PET-MAD-S 1.6 (machine-learned potential) predicts that Li2TaNbO6 (space group #146) has a LiNbO3–LiTaO3 mixing energy (R3c endmembers as reference) of 1.949 meV atom⁻¹.